{"formula": "orthorhombic Pd-Zn compound PdZn2", "sg": "No. 70", "xc": "DFT-r2SCAN", "energy of formation [eV per atom]": -0.4}
{"formula": "tetragonal YTiSi (yttrium titanium silicide)", "sg": "No. 129", "xc": "DFT-r2SCAN", "density [g/cm³]": 4.41, "energy above competing phases [meV/atom]": -36, "cohesive energy [eV/atom]": 5.23, "states at Fermi level [per eV per atom]": 0.40}